Relaxed structures from a DFT study of interstitial H near the interface of SiO2 on Si0.75Ge0.25(110) strained to Si

They can include metastable forms and reference structures, such as a clean host or a free molecule. Learned potentials proposed many of the starting structures, and made any amorphous part.

A periodic cell (Ge24H7O73Si128, charge -1), relaxed in r2SCAN:
232
Lattice="10.8886 0 0 0 11.5491 0 -0.1192 0.8476 31.2664" pbc="T T T"
Si 1.479 0.317 0.614
Si 1.497 4.101 0.554
Si 7.962 6.088 0.634
Si 1.46 7.9 0.648
Si 7.919 2.165 0.659
Si 2.857 6.037 0.683
Si 2.723 9.882 0.694
Si 2.873 2.202 0.79
Si 6.677 4.143 0.844
Si 6.701 8.041 0.839
Si 8.067 9.938 0.798
Si 6.623 0.217 0.857
Si -0.001 0.297 2.499
Si 9.497 2.2 2.457
Si 0.015 4.121 2.457
Si 9.494 6.025 2.46
Ge 0.017 7.949 2.566
Si 9.536 9.919 2.61
Si 4.028 6.048 2.711
Si 3.987 9.9 2.681
Si 5.343 0.242 2.782
Si 4.042 2.178 2.789
Ge 5.398 4.122 2.813
Ge 5.395 7.993 2.792
Si 1.244 0.263 4.53
Si 8.166 2.187 4.461
Si 1.292 4.154 4.484
Si 8.205 6.037 4.488
Si 6.791 0.283 4.608
Ge 2.618 2.192 4.647
Si 2.673 6.041 4.601
Si 1.303 7.937 4.603
Ge 2.648 9.894 4.621
Ge 8.19 9.896 4.595
Si 6.861 4.122 4.654
Si 6.83 7.939 4.664
Si -0.026 0.235 6.496
Ge 9.479 2.161 6.467
Ge -0.007 4.14 6.487
Si 4.092 6.032 6.499
Si 9.508 6.075 6.454
Si -0.016 7.968 6.543
Si 4.095 9.887 6.538
Si 5.472 0.246 6.552
Ge 4.089 2.196 6.586
Si 5.481 4.134 6.552
Si 5.446 7.96 6.563
Si 9.525 9.879 6.567
Ge 8.144 6.045 8.411
Ge 1.361 0.252 8.453
Si 6.812 0.252 8.477
Si 2.719 2.204 8.525
Si 8.145 2.177 8.453
Si 1.353 4.092 8.469
Si 6.792 4.088 8.485
Ge 2.735 6.036 8.469
Si 1.354 7.98 8.466
Si 6.776 7.991 8.509
Si 2.756 9.859 8.47
Si 8.169 9.886 8.486
Si 4.043 2.177 10.449
Si 9.509 2.17 10.377
Si 0.014 4.067 10.4
Ge 9.565 6.042 10.386
Si 4.109 6.074 10.417
Si 0.041 7.999 10.425
Si 4.071 9.846 10.417
Si 9.537 9.881 10.403
Si -0.011 11.803 10.42
Ge 5.442 11.798 10.438
Ge 5.438 4.105 10.452
Si 5.464 7.971 10.461
Si 8.157 2.163 12.304
Si 1.386 4.083 12.318
Ge 2.725 6.054 12.348
Si 1.39 11.781 12.324
Si 2.729 2.162 12.385
Si 6.803 4.064 12.406
Ge 8.152 6.023 12.367
Si 1.342 8.005 12.397
Si 6.77 7.971 12.428
Si 2.753 9.878 12.352
Ge 8.183 9.882 12.372
Si 6.788 11.809 12.415
Ge 9.59 2.211 14.199
Si 4.114 2.121 14.294
Si 5.464 4.039 14.344
Si 0.086 4.126 14.251
Ge 4.146 6.046 14.335
Si 9.594 6.013 14.253
Si -0.026 7.96 14.33
Si 4.061 9.915 14.313
Ge 0.039 11.751 14.289
Si 5.463 8.019 14.401
Si 9.484 9.855 14.373
Si 5.513 11.801 14.391
Si 1.498 4.061 16.141
Ge 8.171 6.012 16.142
Si 2.811 2.116 16.241
Ge 8.277 2.11 16.196
Si 6.851 4.026 16.241
Si 2.646 9.862 16.225
Si 8.055 10.018 16.237
Si 2.749 6.006 16.262
Si 6.844 7.974 16.342
Si 1.354 11.821 16.286
Ge 1.266 7.925 16.362
Si 6.65 11.911 16.475
H 5.406 10.061 16.645
Si 4.424 9.798 17.739
Si 9.721 2.339 18.119
Si 0.221 4.227 18.059
Si 9.546 5.955 18.053
Si 5.515 3.944 18.183
Si 4.123 5.837 18.154
Si 9.383 10.047 18.153
Si 0.021 11.841 18.248
Si 4.005 2.154 18.283
Si 5.441 7.74 18.273
Si 10.64 8.028 18.296
H 2.944 2.641 19.231
Si 4.591 11.61 19.192
O 8.663 2.714 19.339
O 8.585 5.473 19.318
O 8.345 10.245 19.433
O 1.022 4.45 19.503
O 6.406 4.022 19.587
O 3.274 5.838 19.569
O 1.03 11.693 19.55
O 6.108 7.615 19.799
Si 7.991 4.078 19.895
O 6.069 11.638 19.89
Si 1.99 5.372 20.415
O 3.51 11.294 20.405
Si 0.642 8.139 20.465
Si 7.318 10.836 20.513
O 1.742 9.346 20.59
Si 1.951 10.953 20.653
O 1.253 6.708 20.958
Si 6.102 8.116 21.324
H 10.414 8.455 21.39
O 6.766 9.584 21.381
O 8.331 4.082 21.459
O 8.072 11.866 21.514
O 2.438 4.509 21.702
O 4.609 8.213 21.973
O 1.521 11.495 22.117
O 6.91 7.123 22.342
O 4.894 3.912 22.542
O 2.994 2.058 22.584
Si 3.297 3.645 22.728
Si 8.699 4.606 22.915
Si 7.7 0.824 22.999
O 6.614 2.011 23.003
O 9.169 6.167 22.982
Si 1.965 1 23.255
O 9.904 3.747 23.536
Si 8.062 7.24 23.49
Si 6.053 3.408 23.565
Si 4.414 8.335 23.575
O 7.308 4.414 23.749
O 8.375 8.833 23.656
O 9.037 1.264 23.768
O 0.706 1.803 23.849
O 7.01 11.163 23.79
O 3.159 9.27 23.945
O 4.095 6.864 24.2
O 5.772 8.935 24.242
Si 10.145 2.32 24.255
O 2.918 4.022 24.27
Si 7.195 9.699 24.395
O 2.647 11.759 24.5
H 0.358 9.165 24.713
O 0.755 10.021 24.88
O 5.338 3.271 25.025
Si 2.355 10.236 24.971
O 7.807 6.819 25.056
Si 3.891 3.786 25.549
Si 3.6 6.689 25.736
O 1.996 6.951 25.846
O 10.018 2.512 25.858
O 7.564 9.898 25.96
O 10.276 7.149 26.112
O 3.994 5.224 26.297
Si 8.794 6.48 26.294
O 9.037 4.886 26.386
O 3.276 2.675 26.53
O 2.856 9.987 26.497
H 6.659 12.241 26.472
O 4.369 7.823 26.583
Si 0.791 7.027 26.919
Si 9.405 3.444 27.014
Si 6.755 10.875 26.985
O 5.293 10.262 27.2
Si 4.062 9.251 27.28
O 8.129 7.066 27.642
O 8.068 2.803 27.665
O 1.363 1.31 27.779
Si 2.64 2.28 27.947
O 0.848 5.743 27.872
O 1 8.291 27.891
O 10.436 3.582 28.259
O 7.473 10.874 28.434
O 9.857 12.032 28.541
O 2.153 3.629 28.708
O 9.678 9.43 28.706
Si 0.771 4.462 28.831
O 3.832 8.873 28.843
O 3.718 1.485 28.861
O 7.375 4.976 28.944
Si 7.409 3.378 29.025
Si 7.422 6.575 29.002
Si 0.532 12.125 28.951
O 5.88 2.888 29.099
O 5.913 7.162 29.084
Si 0.352 9.182 29.053
O 1.107 10.616 29.112
Si 8.926 10.815 29.085
Si 4.773 2.076 29.934
Si 4.751 7.993 29.853
O 8.276 2.918 30.325
O 8.317 7.006 30.294
O 0.657 1.331 30.381
O 0.548 4.882 30.376
O 0.474 8.518 30.519
O 3.777 6.973 30.654
O 8.853 10.912 30.691
O 5.513 0.92 30.785
H 3.539 10.752 30.813
O 3.968 3.06 30.928
O 5.495 9.011 30.863
H 5.586 5.026 30.991

A periodic cell (Ge24H7O73Si128, charge +1), relaxed in HSE06:
232
Lattice="10.8886 0 0 0 11.5491 0 -0.1192 0.8476 31.2664" pbc="T T T"
Si 1.503 0.324 0.632
Si 7.935 2.169 0.65
Si 1.509 4.091 0.56
Si 7.967 6.082 0.647
Si 2.858 6.037 0.683
Si 1.468 7.904 0.653
Si 2.731 9.884 0.713
Si 2.903 2.206 0.79
Si 6.687 4.14 0.848
Si 8.07 9.944 0.807
Si 6.631 0.226 0.86
Si 6.715 8.039 0.852
Si 0.005 0.306 2.505
Si 9.501 2.204 2.459
Si 0.018 4.122 2.458
Si 9.501 6.026 2.465
Ge 0.017 7.954 2.568
Si 9.545 9.929 2.612
Si 4.027 6.05 2.712
Si 3.991 9.909 2.697
Si 5.349 0.248 2.787
Si 4.056 2.182 2.794
Ge 5.403 4.128 2.817
Ge 5.392 7.997 2.795
Si 1.24 0.271 4.533
Si 8.162 2.194 4.455
Si 1.29 4.162 4.479
Si 8.206 6.045 4.483
Si 6.791 0.29 4.609
Ge 2.612 2.2 4.639
Si 2.668 6.048 4.596
Si 1.304 7.945 4.602
Ge 2.645 9.904 4.632
Ge 8.189 9.905 4.588
Si 6.866 4.132 4.654
Si 6.833 7.945 4.66
Si 9.507 6.09 6.443
Si 10.853 0.244 6.493
Si 5.463 0.257 6.545
Ge 9.472 2.169 6.462
Ge -0.017 4.15 6.478
Si 5.476 4.145 6.54
Si 4.089 6.042 6.485
Si -0.021 7.981 6.535
Si 5.436 7.972 6.545
Si 4.09 9.899 6.549
Ge 4.085 2.208 6.573
Si 9.521 9.889 6.56
Ge 1.355 0.267 8.445
Si 8.131 2.188 8.444
Ge 2.721 6.048 8.448
Ge 8.129 6.062 8.39
Si 6.802 0.264 8.464
Si 2.71 2.221 8.509
Si 1.343 4.103 8.456
Si 6.785 4.1 8.468
Si 1.347 7.997 8.454
Si 6.759 8.008 8.484
Si 2.744 9.873 8.481
Si 8.153 9.898 8.467
Si 4.026 2.2 10.433
Si 9.496 2.185 10.362
Si -0.004 4.079 10.379
Ge 5.426 4.122 10.428
Si 4.087 6.082 10.397
Ge 9.559 6.059 10.355
Si 0.027 8.021 10.403
Si 5.433 7.986 10.421
Si 4.044 9.861 10.444
Si 9.526 9.901 10.374
Si -0.026 11.821 10.406
Ge 5.414 11.812 10.413
Si 8.142 2.188 12.287
Si 1.334 4.089 12.312
Ge 8.147 6.042 12.336
Ge 2.679 6.06 12.314
Si 6.768 7.99 12.349
Ge 8.174 9.905 12.341
Si 1.363 11.81 12.316
Si 2.698 2.185 12.355
Si 6.791 4.086 12.379
Si 1.321 8.021 12.373
Si 2.715 9.901 12.389
Si 6.782 11.836 12.367
Ge 9.527 2.212 14.217
Si 9.578 6.047 14.23
Si 4.054 2.166 14.272
Si 0.037 4.132 14.259
Si 5.43 4.059 14.292
Ge 4.098 6.044 14.297
Si -0.006 7.98 14.319
Si 5.391 8.034 14.259
Si 9.536 9.88 14.302
Ge 0.053 11.797 14.311
Si 5.424 11.828 14.285
Si 4.027 9.938 14.367
Si 6.939 8.015 15.992
Si 1.458 4.088 16.138
Ge 8.152 5.977 16.129
Si 2.787 2.163 16.235
Ge 8.208 2.185 16.238
Si 6.738 4.072 16.224
Si 2.717 6.032 16.228
Si 8.161 9.977 16.198
Si 6.75 11.827 16.216
Ge 1.3 7.972 16.345
Si 1.351 11.854 16.328
Si 2.701 9.924 16.362
H 6.049 8.144 17.375
Si 9.531 5.942 18.031
Si 0.184 4.184 18.057
Si 4.125 2.168 18.179
Si 9.65 2.331 18.156
Si 5.47 4.082 18.208
Si 3.987 5.894 18.177
Si 10.664 7.975 18.236
Si 9.419 9.969 18.16
Si 5.477 11.793 18.194
Si -0.049 11.827 18.255
Si 3.935 10.052 18.403
Si 5.014 7.926 18.618
O 8.564 5.517 19.294
H 3.216 2.166 19.361
O 8.625 2.768 19.366
O 0.994 4.308 19.498
O 3.076 5.885 19.538
O 8.51 10.101 19.528
O 6.441 11.727 19.517
O 6.386 4.104 19.576
O 0.792 11.619 19.649
O 3.086 10.4 19.765
Si 7.966 4.143 19.918
O 5.951 7.641 19.911
Si 1.873 5.298 20.438
Si 0.278 7.929 20.521
Si 7.431 10.863 20.456
Si 1.72 10.698 20.606
O 1.015 6.552 20.976
O 1.085 9.26 20.96
H 9.849 7.965 21.176
O 6.653 9.716 21.282
Si 6.066 8.225 21.424
O 8.299 4.18 21.464
O 8.087 11.897 21.5
O 2.456 4.496 21.69
O 1.891 11.477 21.989
O 4.587 8.311 22.069
O 6.938 7.239 22.364
O 3.072 2.097 22.594
O 4.922 3.976 22.555
Si 3.334 3.682 22.751
Si 8.709 4.637 22.939
Si 7.697 0.852 22.992
O 6.615 2.041 22.967
O 9.158 6.199 23.017
Si 2.049 0.999 23.19
O 9.934 3.747 23.462
Si 8.081 7.298 23.536
O 0.687 1.734 23.648
Si 6.067 3.428 23.576
Si 4.412 8.393 23.681
O 8.388 8.891 23.69
O 9.025 1.293 23.761
O 7.334 4.413 23.779
O 7.001 11.187 23.761
O 3.168 9.321 24.05
Si 10.185 2.32 24.188
O 4.097 6.904 24.242
O 2.934 4.06 24.278
O 5.8 8.972 24.293
Si 7.212 9.757 24.437
O 2.647 11.808 24.498
O 0.758 10.12 24.912
O 5.339 3.273 25.02
H 0.317 9.283 25.05
Si 2.355 10.309 25.043
O 7.825 6.861 25.085
Si 3.904 3.807 25.561
O 10.095 2.55 25.79
Si 3.599 6.706 25.776
O 1.996 6.935 25.885
O 7.59 10 25.981
O 10.289 7.164 26.145
O 4.026 5.242 26.306
Si 8.813 6.487 26.317
O 9.065 4.895 26.354
H 6.608 0.749 26.521
O 3.276 2.697 26.528
O 4.343 7.863 26.605
O 2.867 10.063 26.56
Si 9.456 3.452 26.971
Si 0.799 7.041 26.961
Si 6.753 10.934 27.025
O 5.318 10.265 27.232
Si 4.066 9.287 27.322
O 8.127 2.815 27.646
O 8.143 7.055 27.664
O 1.391 1.322 27.809
O 0.855 5.79 27.946
O 1.003 8.333 27.891
Si 2.661 2.301 27.955
O 10.484 3.595 28.212
O 7.492 10.931 28.457
O 9.884 12.054 28.57
O 2.18 3.654 28.707
O 9.687 9.459 28.725
Si 0.791 4.468 28.843
O 3.753 1.515 28.853
O 7.39 4.967 28.945
O 3.85 8.884 28.875
Si 7.458 3.372 29.013
Si 7.428 6.563 29.017
Si 0.557 12.141 28.978
O 5.936 2.865 29.102
O 5.921 7.151 29.098
Si 0.359 9.206 29.07
O 1.121 10.632 29.147
Si 8.943 10.845 29.106
Si 4.805 2.088 29.934
Si 4.767 7.987 29.869
O 8.312 2.929 30.328
O 8.317 6.992 30.313
O 0.683 1.344 30.407
O 0.552 4.842 30.395
O 0.486 8.529 30.528
O 3.789 6.976 30.671
O 8.858 10.925 30.71
O 5.515 0.928 30.802
H 3.566 10.753 30.85
O 3.994 3.069 30.93
O 5.515 8.998 30.878
H 5.592 5.031 31

A periodic cell (Ge24H7O73Si128, net moment 1 μB), relaxed in HSE06:
232
Lattice="10.8886 0 0 0 11.5491 0 -0.1192 0.8476 31.2664" pbc="T T T"
Si 1.481 0.31 0.634
Si 1.496 4.096 0.561
Si 7.958 6.089 0.642
Si 7.916 2.17 0.68
Si 2.855 6.034 0.683
Si 1.461 7.898 0.659
Si 2.724 9.878 0.713
Si 2.869 2.198 0.807
Si 6.696 8.039 0.85
Si 8.054 9.939 0.802
Si 6.618 0.223 0.869
Si 6.676 4.145 0.859
Si -0.007 0.293 2.508
Si 9.497 2.198 2.469
Si 0.011 4.12 2.46
Si 9.49 6.021 2.466
Ge 0.012 7.945 2.572
Si 9.533 9.917 2.607
Si 4.024 6.043 2.713
Si 3.986 9.897 2.693
Si 5.338 0.239 2.791
Si 4.044 2.174 2.799
Ge 5.396 4.121 2.826
Ge 5.389 7.988 2.802
Si 1.239 0.257 4.532
Si 8.163 2.183 4.463
Si 1.29 4.152 4.481
Si 8.205 6.032 4.488
Si 6.791 0.278 4.607
Ge 2.611 2.188 4.649
Si 2.67 6.037 4.6
Si 1.302 7.931 4.605
Ge 2.644 9.89 4.627
Ge 8.188 9.891 4.591
Si 6.864 4.119 4.66
Si 6.832 7.932 4.667
Si 9.509 6.072 6.447
Si 5.471 0.239 6.542
Si 10.86 0.226 6.494
Ge 9.48 2.153 6.464
Ge -0.009 4.135 6.482
Si 5.481 4.128 6.549
Si 4.094 6.026 6.49
Si -0.017 7.962 6.539
Si 4.098 9.881 6.535
Ge 4.09 2.19 6.581
Si 5.445 7.953 6.56
Si 9.526 9.871 6.56
Ge 1.365 0.244 8.445
Si 8.145 2.169 8.446
Ge 8.142 6.038 8.4
Si 6.819 0.243 8.456
Si 2.719 2.199 8.518
Si 1.355 4.084 8.46
Si 6.795 4.078 8.476
Ge 2.736 6.029 8.457
Si 1.356 7.974 8.455
Si 6.774 7.985 8.502
Si 2.756 9.849 8.46
Si 8.168 9.875 8.473
Si 4.043 2.171 10.439
Si 9.515 2.163 10.363
Si 0.017 4.057 10.387
Ge 5.442 4.096 10.439
Ge 9.57 6.033 10.367
Si 4.113 6.062 10.402
Si 0.044 7.991 10.409
Si 4.071 9.83 10.402
Si 9.541 9.872 10.383
Si -0.011 11.794 10.409
Ge 5.435 11.786 10.4
Si 5.464 7.959 10.451
Si 8.161 2.163 12.285
Si 1.379 4.068 12.307
Ge 2.728 6.036 12.329
Si 2.748 9.863 12.329
Si 1.393 11.771 12.308
Si 2.725 2.152 12.368
Si 6.808 4.061 12.392
Ge 8.164 6.016 12.352
Si 1.351 7.985 12.372
Si 6.775 7.958 12.41
Ge 8.189 9.866 12.351
Si 6.806 11.804 12.352
Ge 9.593 2.188 14.181
Si 0.088 4.114 14.248
Si 9.6 6.003 14.242
Si 4.098 2.135 14.281
Si 5.467 4.036 14.32
Ge 4.141 6.038 14.323
Si 0.014 7.93 14.315
Si 9.538 9.82 14.318
Si 4.057 9.88 14.283
Ge 0.06 11.737 14.286
Si 5.456 11.789 14.268
Si 5.473 8.004 14.377
Si 1.503 4.061 16.133
Ge 8.181 5.99 16.137
Si 6.865 11.81 16.13
Si 2.813 2.117 16.236
Ge 8.302 2.162 16.215
Si 6.822 4.028 16.232
Si 2.688 9.863 16.212
Si 8.156 9.883 16.204
Si 2.758 6.003 16.258
Si 6.829 7.936 16.327
Si 1.377 11.811 16.28
Ge 1.288 7.928 16.364
H 5.495 10.438 16.904
Si 4.406 9.831 17.784
Si 9.746 2.336 18.141
Si 0.236 4.235 18.056
Si 9.554 5.955 18.053
Si 5.515 3.955 18.189
Si 4.124 5.853 18.155
Si 9.403 10.038 18.165
Si 0.04 11.833 18.239
Si 3.998 2.158 18.281
Si 5.439 7.769 18.27
Si 10.659 8.023 18.306
H 2.937 2.642 19.219
O 8.686 2.713 19.344
O 8.593 5.465 19.305
Si 4.522 11.605 19.27
O 8.339 10.279 19.403
O 1.044 4.457 19.487
O 1.032 11.694 19.544
O 6.427 4.008 19.569
O 3.28 5.845 19.563
O 6.102 7.641 19.787
O 6.057 11.623 19.814
Si 8.006 4.076 19.898
Si 2.001 5.376 20.417
Si 0.647 8.143 20.484
Si 7.305 10.85 20.491
O 3.471 11.35 20.496
O 1.725 9.368 20.605
Si 1.909 10.974 20.696
O 1.266 6.713 20.949
Si 6.104 8.127 21.323
O 6.758 9.599 21.348
H 10.41 8.444 21.397
O 8.34 4.086 21.453
O 8.03 11.895 21.485
O 2.439 4.512 21.696
O 4.617 8.217 21.974
O 1.437 11.523 22.133
O 6.928 7.141 22.325
O 4.873 3.883 22.533
O 2.942 2.062 22.578
Si 3.278 3.638 22.734
Si 8.682 4.611 22.917
Si 7.689 0.827 22.99
O 6.61 2.014 23.013
O 9.161 6.167 22.972
Si 1.922 1.014 23.274
O 9.869 3.744 23.549
Si 8.066 7.247 23.49
Si 6.035 3.408 23.564
Si 4.419 8.343 23.579
O 8.38 8.838 23.647
O 9.036 1.254 23.74
O 7.276 4.432 23.721
O 7.006 11.155 23.761
O 0.685 1.823 23.888
O 3.182 9.297 23.938
O 4.076 6.88 24.2
O 5.789 8.923 24.229
Si 10.113 2.32 24.269
O 2.91 4.021 24.271
Si 7.202 9.701 24.387
O 2.627 11.762 24.491
H 0.363 9.147 24.852
O 0.767 10.013 24.863
O 5.326 3.275 25.022
Si 2.361 10.239 24.972
O 7.825 6.825 25.053
Si 3.883 3.791 25.551
Si 3.593 6.697 25.739
O 9.961 2.504 25.864
O 1.992 6.953 25.865
O 7.57 9.917 25.944
O 10.278 7.141 26.134
O 3.992 5.231 26.285
Si 8.793 6.481 26.305
O 9.022 4.888 26.393
O 3.268 2.684 26.534
O 2.87 9.988 26.491
H 6.653 12.25 26.465
O 4.37 7.826 26.58
Si 0.792 7.026 26.943
Si 9.388 3.45 27.028
Si 6.761 10.885 26.976
O 5.305 10.261 27.19
Si 4.074 9.254 27.279
O 8.12 7.063 27.648
O 8.062 2.814 27.696
O 1.375 1.306 27.805
O 0.856 5.752 27.901
O 0.993 8.297 27.902
Si 2.645 2.286 27.955
O 10.44 3.593 28.25
O 7.488 10.882 28.416
O 9.87 12.031 28.563
O 2.152 3.631 28.711
O 9.682 9.435 28.727
Si 0.772 4.46 28.839
O 3.85 8.877 28.84
O 3.735 1.504 28.86
O 7.381 4.985 28.971
Si 7.421 6.581 29.014
Si 0.542 12.12 28.972
O 5.885 2.909 29.137
Si 7.411 3.391 29.056
O 5.914 7.162 29.097
Si 0.353 9.185 29.07
O 1.113 10.613 29.131
Si 8.928 10.82 29.091
Si 4.773 2.088 29.949
Si 4.752 7.993 29.858
O 8.311 7.014 30.308
O 0.666 1.318 30.404
O 8.279 2.932 30.354
O 0.551 4.865 30.387
O 0.48 8.522 30.533
O 3.77 6.982 30.656
O 8.823 10.914 30.692
O 5.507 0.933 30.803
H 3.545 10.751 30.838
O 3.955 3.058 30.943
O 5.491 9.002 30.877
H 5.578 5.021 31.013

A periodic cell (Ge24H7O73Si128, charge -1), relaxed in HSE06:
232
Lattice="10.8886 0 0 0 11.5491 0 -0.1192 0.8476 31.2664" pbc="T T T"
Si 1.484 0.314 0.643
Si 1.498 4.098 0.566
Si 7.958 6.088 0.647
Si 7.919 2.17 0.682
Si 2.856 6.038 0.693
Si 1.46 7.901 0.668
Si 2.724 9.88 0.723
Si 2.875 2.201 0.809
Si 8.054 9.941 0.811
Si 6.617 0.224 0.877
Si 6.676 4.145 0.865
Si 6.696 8.039 0.854
Si -0.006 0.298 2.516
Si 9.495 2.202 2.476
Si 0.011 4.123 2.466
Si 9.489 6.024 2.472
Ge 0.01 7.949 2.581
Si 9.531 9.922 2.617
Si 4.023 6.048 2.722
Si 3.986 9.902 2.703
Si 5.339 0.244 2.801
Si 4.044 2.178 2.805
Ge 5.396 4.125 2.833
Ge 5.39 7.992 2.808
Si 1.236 0.264 4.542
Si 8.162 2.188 4.473
Si 1.287 4.158 4.49
Si 8.204 6.038 4.497
Si 6.788 0.285 4.622
Si 2.668 6.043 4.61
Si 1.299 7.937 4.616
Ge 2.644 9.896 4.638
Ge 8.187 9.898 4.603
Ge 2.611 2.193 4.657
Si 6.862 4.124 4.67
Si 6.83 7.937 4.677
Si 10.857 0.234 6.505
Ge 9.475 2.161 6.477
Ge -0.011 4.143 6.493
Si 4.09 6.034 6.503
Si 9.506 6.079 6.459
Si 4.095 9.888 6.548
Si 5.47 0.247 6.562
Ge 4.087 2.198 6.593
Si 5.479 4.137 6.561
Si -0.02 7.97 6.552
Si 5.443 7.961 6.571
Si 9.521 9.88 6.575
Ge 8.139 6.048 8.414
Ge 1.359 0.253 8.458
Si 6.81 0.253 8.484
Si 2.714 2.207 8.529
Si 8.139 2.179 8.46
Si 1.349 4.093 8.474
Si 6.787 4.089 8.491
Ge 2.731 6.039 8.472
Si 1.351 7.984 8.47
Si 6.77 7.995 8.515
Si 2.754 9.859 8.474
Si 8.164 9.887 8.491
Si 9.505 2.171 10.378
Si 0.01 4.066 10.401
Ge 9.565 6.045 10.385
Si 4.104 6.079 10.419
Si 0.038 8.005 10.425
Si 4.067 9.844 10.418
Si 9.533 9.884 10.404
Si -0.017 11.805 10.422
Ge 5.436 11.799 10.441
Si 4.036 2.179 10.45
Ge 5.431 4.108 10.454
Si 5.46 7.973 10.465
Si 8.153 2.165 12.301
Si 1.38 4.082 12.316
Ge 2.715 6.058 12.348
Si 2.75 9.879 12.348
Si 1.387 11.781 12.32
Si 2.721 2.162 12.38
Si 6.8 4.065 12.403
Ge 8.149 6.026 12.365
Si 1.335 8.013 12.396
Si 6.765 7.974 12.429
Ge 8.18 9.884 12.373
Si 6.786 11.812 12.416
Ge 9.586 2.211 14.196
Si 0.084 4.128 14.249
Si 9.596 6.016 14.246
Si 4.113 2.12 14.28
Si 5.46 4.039 14.334
Ge 4.145 6.048 14.33
Si -0.031 7.966 14.327
Si 4.058 9.917 14.304
Ge 0.037 11.751 14.286
Si 5.46 8.024 14.399
Si 9.476 9.858 14.377
Si 5.507 11.8 14.386
Si 1.504 4.062 16.13
Ge 8.169 6.016 16.131
Si 2.816 2.117 16.224
Ge 8.265 2.102 16.191
Si 6.853 4.027 16.22
Si 2.644 9.865 16.21
Si 8.039 10.026 16.236
Si 2.749 6.009 16.256
Si 6.84 7.977 16.339
Si 1.359 11.824 16.277
Ge 1.264 7.927 16.355
Si 6.621 11.91 16.482
H 5.416 10.005 16.56
Si 4.448 9.803 17.687
Si 0.227 4.229 18.046
Si 9.55 5.955 18.039
Si 9.724 2.344 18.102
Si 4.126 5.833 18.144
Si 9.379 10.056 18.142
Si 5.523 3.946 18.158
Si 0.022 11.846 18.232
Si 4.023 2.151 18.253
Si 5.433 7.743 18.267
Si 10.631 8.034 18.283
Si 4.605 11.605 19.15
H 2.966 2.636 19.203
O 8.686 2.718 19.335
O 8.596 5.469 19.303
O 8.365 10.268 19.435
O 1.03 4.444 19.487
O 1.012 11.697 19.542
O 6.422 4.015 19.552
O 3.283 5.815 19.558
O 6.09 7.629 19.796
Si 8 4.077 19.877
O 6.067 11.618 19.873
O 3.504 11.286 20.343
Si 1.993 5.366 20.4
Si 0.643 8.139 20.445
Si 7.322 10.837 20.507
O 1.736 9.35 20.56
Si 1.952 10.954 20.623
O 1.26 6.709 20.923
Si 6.108 8.12 21.323
O 8.318 4.087 21.443
H 10.427 8.446 21.385
O 6.785 9.579 21.37
O 8.05 11.876 21.516
O 2.429 4.518 21.699
O 4.622 8.222 21.982
O 1.537 11.487 22.094
O 6.916 7.126 22.338
O 4.873 3.896 22.54
O 2.957 2.066 22.576
Si 3.276 3.645 22.725
Si 8.681 4.597 22.903
Si 7.676 0.816 23.004
O 6.59 1.998 23.018
O 9.158 6.153 22.98
Si 1.944 0.995 23.24
O 9.875 3.727 23.525
Si 8.061 7.233 23.492
Si 6.033 3.401 23.562
Si 4.424 8.339 23.582
O 7.287 4.409 23.729
O 8.381 8.823 23.658
O 9.004 1.255 23.786
O 0.669 1.775 23.83
O 6.994 11.145 23.781
O 3.187 9.293 23.95
O 4.074 6.876 24.203
Si 10.12 2.308 24.253
O 2.904 4.019 24.267
O 5.789 8.91 24.251
Si 7.203 9.689 24.394
O 2.631 11.768 24.49
H 0.402 9.141 24.695
O 0.776 10 24.883
O 5.324 3.277 25.023
Si 2.37 10.245 24.972
O 7.817 6.812 25.058
Si 3.878 3.79 25.544
Si 3.585 6.696 25.738
O 10.007 2.517 25.854
O 1.985 6.956 25.861
O 7.577 9.905 25.952
O 10.271 7.136 26.14
O 3.981 5.229 26.286
Si 8.788 6.474 26.306
O 9.024 4.882 26.395
O 3.266 2.684 26.532
O 2.88 10.004 26.495
H 6.653 12.24 26.463
O 4.358 7.822 26.586
Si 0.788 7.032 26.94
Si 9.407 3.446 27.02
Si 6.767 10.876 26.977
O 5.315 10.248 27.201
Si 4.074 9.253 27.282
O 8.083 2.805 27.694
O 8.116 7.056 27.651
O 1.379 1.308 27.812
O 0.863 5.758 27.902
O 0.992 8.299 27.905
Si 2.649 2.288 27.956
O 10.451 3.595 28.249
O 7.494 10.887 28.418
O 9.875 12.032 28.57
O 2.16 3.636 28.712
O 9.684 9.437 28.736
Si 0.781 4.466 28.839
O 3.849 8.875 28.844
O 3.741 1.506 28.86
O 7.381 4.976 28.966
Si 7.418 6.572 29.016
Si 0.547 12.122 28.979
O 5.898 2.893 29.133
Si 7.424 3.381 29.052
O 5.91 7.152 29.101
Si 0.356 9.186 29.074
O 1.117 10.614 29.135
Si 8.931 10.822 29.098
Si 4.752 7.992 29.862
Si 4.779 2.087 29.951
O 8.308 7.006 30.31
O 0.671 1.319 30.41
O 8.286 2.931 30.355
O 0.558 4.869 30.387
O 0.484 8.524 30.537
O 3.769 6.985 30.664
O 8.822 10.918 30.698
O 5.506 0.932 30.81
H 3.542 10.752 30.845
O 3.96 3.061 30.941
O 5.498 9.001 30.875
H 5.583 5.023 31.014
